Simulation summary

When GaBiSe2 (R-3m, No. 166) is calculated with MACE-MPA-0 (machine-learned potential), the isotropic shear modulus μ (Hill approximation) is 16.21 GPa, the aggregate Young's modulus Y (VRH) is 42.13 GPa, the elastic stiffness coefficient c11 is 63.26 GPa, the elastic stiffness coefficient c12 is 23.74 GPa, the elastic stiffness coefficient c13 is 28.59 GPa and the elastic stiffness coefficient c33 is 36.75 GPa.
We ran PET-OMat-S+D3(BJ) (machine-learned potential) on AlSI (P2_1/m, No. 11) and found that its volume is 29.2 Å3/atom.
We ran r2SCAN meta-GGA on Ni2V2Se3S3 (Pm, No. 6) (remark: doubtful: the result may have an error that comes from the set-up or the analysis) and found that its mean radius of the first coordination shell around the nickel site is 2.432 angstrom.
We ran PBEsol+D3(BJ) on Kr (P6_3/mmc, No. 194) and found that its isotropic shear modulus μ (Hill approximation) is 1.42 GPa, its aggregate Young's modulus Y (VRH) is 3.58 GPa, its structural energy difference ΔE relative to the fcc phase is -0.01 meV per atom and its Voigt-Reuss-Hill Poisson ratio ν_VRH is 0.259.
We ran SCAN+rVV10 on TiSnTaS6 (P3m1) and found that its computed electronic band gap is 0.00 eV.
When Fe2ZrSn2 (I4/mmm) is calculated with DFT-LDA, the total magnetic moment per atom is 1.05 μB/atom.
We ran r2SCAN0 on Sc2CuAgTe4 (Ima2, No. 46) and found that its computed electronic band gap is 1.92 eV.
We ran r2SCAN meta-GGA on Pt5NiPdSi2 (I-4m2, No. 119) (biaxially strained by +0.5% in the (001) plane) and found that its volume is 15.9 Å3/atom.
When PtAgF6 (R-3, No. 148) is calculated with DFT-LDA, the ΔE_f is -1.52 eV per atom.
We ran DFT (PBEsol) on stannite-type Cu2ZnSnSe4 ([110]–[001] shear strain: +6.75%) and found that its E_strain is 11.32 meV per atom and its τ_shear is 2.362 GPa.
When C7H7NO2S4 (P2_1/c, No. 14) (at p = 1 GPa) is calculated with r2SCAN+D3(BJ) (remark: doubtful), the direction-averaged hole mass m_h (harmonic mean) is 4.649 mₑ.
When Hf6PtSn (P-3) (+4.5% biaxial strain in the (0001) plane) is calculated with PET-OMat-S (machine-learned potential), the volume is 21.8 Å3/atom.
We ran optB88-vdW on RbNCO (R3m, No. 160) and found that its computed electronic band gap is 4.21 eV.
We ran HSE06 hybrid DFT on Pd4CoNi4 (I4/mmm, No. 139) and found that its density of electronic states g(E) within roughly 0.2 eV on either side of the Fermi level is 0.286 states/eV per atom, its electron spin polarization in an energy window around E_F is -28.76 % and its largest single-site spin moment (m_max) is 2.365 μB.
We ran WC on K2Li3Br5 (C2/m, No. 12) and found that its computed electronic band gap is 4.52 eV.
We ran r2SCAN meta-GGA on InAuAs2 (C2/m, No. 12) (biaxially strained by -0.8% in the (001) plane) and found that its longest As–neighbour distance in the first coordination sphere is 2.527 angstrom and its ε_zz (z normal to the (001) plane) is 0.906 %.
We ran HSEsol+SOC on CaLaSe2 (P4/mmm, No. 123) (biaxially strained by +0.75% in the (001) plane) and found that its density of electronic states g(E) within roughly 0.2 eV on either side of the Fermi level is 0.250 states/eV per atom, its Fermi velocity averaged over the Fermi surface is 8.977 10⁵ m/s, its E_strain is 1.681 meV per atom and its ⟨σ_∥⟩ (tension positive) is 1.319 GPa.
When PtIrNi (P3m1, No. 156) (in the PtCoNi lattice) is calculated with PBEsol+DMFT, the largest lasting magnetic moment of any d shell in the paramagnetic regime is 0.231 μB, the largest instantaneous d-shell magnetic moment is 1.046 μB and the quasiparticle mass enhancement 1/Z is 1.266.
When FeNb2S6 (Cm, No. 8) (Cm atomic arrangement with 56% mixed pairs) is calculated with r2SCAN+D3(BJ), the ΔE_f is -1.00 eV per atom.
We ran r2SCAN meta-GGA on MgCd3S3Se (Pmmm) (-0.75% biaxial strain in the (100) plane) and found that its E_strain is 1.208 meV per atom and its ⟨σ_∥⟩ (tension positive) is -1.086 GPa.
We ran DFT-LDA on HfTaTi2O8 (C2/m, No. 12) and found that its total magnetic moment per atom is 0.07 μB/atom.
When MgAs2O6 (P-42_1m, No. 113) is calculated with SevenNet-0 (machine-learned potential), the elastic stiffness coefficient c44 is 75.98 GPa and the Voigt-Reuss-Hill Poisson ratio ν_VRH is 0.269.
When C5H5NO3 (Pnma, No. 62) (at p = 2 GPa) is calculated with rMGGAC, the computed smallest direct gap is 4.205 eV.
When Cs3NbO8 (I-42m, No. 121) is calculated with r2SCAN meta-GGA, the volume is 19.1 Å3/atom.